DFT results

BP (F-43m) (in shear on (111) along [1-10], other stresses relaxed) was studied in DFT-r2SCAN, where its lowest phonon frequency on a small supercell's q-grid at shear strain γ = 28% (zone-center acoustic modes omitted, negative for an unstable mode) equals 6.61 THz. LiNbO3 (R3c) (LiNbO3-type, equibiaxial tensile strain in the (11-20) plane, relaxed along the plane normal) was studied in DFT-r2SCAN, where its min. phonon freq. (4% biaxial strain, small-supercell q-points, excl. Γ acoustic modes, imaginary if < 0) equals 3.52 THz and its min. phonon freq. (6% biaxial strain, small-supercell q-points, excl. Γ acoustic modes, imaginary if < 0) equals 2.93 THz. Y2O3 (Ia-3) (bixbyite structure, uniaxial tension along [100], other stresses relaxed) was studied in DFT-r2SCAN (remark: past the first instability in r2SCAN), where its lowest Γ-point optical phonon frequency at 20% tension (imaginary given as negative) equals -1.96 THz. IrAl3 (P63/mmc) (Na3As-type, uniaxial tension along [10-10], other stress components relaxed) was studied in DFT-r2SCAN, where its lowest vibrational frequency of a small supercell strained 12.5% in tension (rigid translations removed, imaginary shown as negative) equals 0.63 THz. RuSi (Pm-3m) (in tension along [221], other stresses relaxed) was studied in DFT-r2SCAN (remark: past the first instability in r2SCAN), where its lowest vibrational frequency of a small supercell strained 7.5% in tension (rigid translations removed, imaginary shown as negative) equals -0.83 THz, its lowest vibrational frequency of a small supercell strained 10% in tension (rigid translations removed, imaginary shown as negative) equals -3.03 THz and its lowest vibrational frequency of a small supercell strained 15% in tension (rigid translations removed, imaginary shown as negative) equals -4.34 THz. Within r2SCAN+rVV10, WS2 (P63/mmc) (2H, (10-10)[-12-10] shear, all other stress components relaxed) (remark: past the first instability in r2SCAN+rVV10) is found to have a lowest phonon frequency on a small supercell's q-grid at shear strain γ = 14% (zone-center acoustic modes omitted, negative for an unstable mode) of 0.62 THz, a lowest phonon frequency on a small supercell's q-grid at shear strain γ = 17.5% (zone-center acoustic modes omitted, negative for an unstable mode) of 0.56 THz and a lowest phonon frequency on a small supercell's q-grid at shear strain γ = 21% (zone-center acoustic modes omitted, negative for an unstable mode) of 0.42 THz. ZrN (Fm-3m) (constant hydrostatic P = 4 GPa, tension ∥ [100], other σ_ij relaxed, σ and ε referenced to the state under P alone) was studied in DFT-r2SCAN, where its lowest vibrational frequency of a small supercell strained 7.5% in tension (rigid translations removed, imaginary shown as negative) equals 2.35 THz. Within DFT-r2SCAN, Ag3Sn (Pmmn) (Strukturbericht D0_a, b < c < a setting, shearing along [100] on (010), other stresses held at zero) is found to have a lowest phonon frequency on a small supercell's q-grid at shear strain γ = 10.5% (zone-center acoustic modes omitted, negative for an unstable mode) of 1.43 THz. Within DFT-r2SCAN, TiSi2 (Cmcm) (C49, axes ordered a < c < b, [010] uniaxial tension, transverse and shear stresses relaxed) is found to have a lowest vibrational frequency of a small supercell strained 22.5% in tension (rigid translations removed, imaginary shown as negative) of 2.47 THz. Within DFT-r2SCAN, CuBe (Pm-3m) (under (110)[001] shear, all other stress components relaxed) is found to have a lowest phonon frequency on a small supercell's q-grid at shear strain γ = 7% (zone-center acoustic modes omitted, negative for an unstable mode) of 3.27 THz and a lowest phonon frequency on a small supercell's q-grid at shear strain γ = 10.5% (zone-center acoustic modes omitted, negative for an unstable mode) of 2.38 THz. Within DFT-r2SCAN, CoSi2 (Fm-3m) (cubic fluorite, shear plane (110), shear direction [1-10], all other σ_ij = 0) is found to have a lowest phonon frequency on a small supercell's q-grid at shear strain γ = 14% (zone-center acoustic modes omitted, negative for an unstable mode) of 2.13 THz and a lowest phonon frequency on a small supercell's q-grid at shear strain γ = 17.5% (zone-center acoustic modes omitted, negative for an unstable mode) of 1.24 THz. Within DFT-r2SCAN, KTaO3 (Pm-3m) (cubic perovskite structure, relaxed shear deformation along [110] on (001)) is found to have a lowest phonon frequency on a small supercell's q-grid at shear strain γ = 3.5% (zone-center acoustic modes omitted, negative for an unstable mode) of 0.66 THz. AlN (F-43m) (under (111)[-1-12] shear, all other stress components relaxed) was studied in DFT-r2SCAN, where its lowest phonon frequency on a small supercell's q-grid at shear strain γ = 14% (zone-center acoustic modes omitted, negative for an unstable mode) equals 6.04 THz and its lowest phonon frequency on a small supercell's q-grid at shear strain γ = 17.5% (zone-center acoustic modes omitted, negative for an unstable mode) equals 5.60 THz. Within DFT-r2SCAN, TaAl3 (I4/mmm) (D022 structure, in shear on (110) along [1-11], other stresses relaxed) is found to have a lowest phonon frequency on a small supercell's q-grid at shear strain γ = 14% (zone-center acoustic modes omitted, negative for an unstable mode) of 2.50 THz and a lowest phonon frequency on a small supercell's q-grid at shear strain γ = 17.5% (zone-center acoustic modes omitted, negative for an unstable mode) of 1.49 THz. Within DFT-r2SCAN, Ru (P63/mmc) (under (10-11)[-12-10] shear, all other stress components relaxed) is found to have a lowest phonon frequency on a small supercell's q-grid at shear strain γ = 10.5% (zone-center acoustic modes omitted, negative for an unstable mode) of 1.32 THz. Within DFT-r2SCAN, ZrB2 (P6/mmm) (AlB2-type, uniaxial tension along [10-10], other stress components relaxed) is found to have a lowest vibrational frequency of a small supercell strained 8.8% in tension (rigid translations removed, imaginary shown as negative) of 5.38 THz. Within DFT-r2SCAN, Ni3Sn4 (C2/m) (Ni3Sn4-type structure, axes b < c < a, β = 105°, in shear on (010) along [001], other stresses relaxed) is found to have a lowest phonon frequency on a small supercell's q-grid at shear strain γ = 21% (zone-center acoustic modes omitted, negative for an unstable mode) of 1.27 THz. Within DFT-r2SCAN, InAs (F-43m) (under (110)[001] shear, all other stress components relaxed) is found to have a lowest phonon frequency on a small supercell's q-grid at shear strain γ = 26.2% (zone-center acoustic modes omitted, negative for an unstable mode) of -0.17 THz. Within DFT-r2SCAN, PdSi (Pnma) (MnP-type, b < a < c, uniaxial tension along [100], all other stress components relaxed) (remark: past the first instability in r2SCAN) is found to have a lowest vibrational frequency of a small supercell strained 15% in tension (rigid translations removed, imaginary shown as negative) of -0.72 THz and a lowest vibrational frequency of a small supercell strained 17.5% in tension (rigid translations removed, imaginary shown as negative) of -1.83 THz.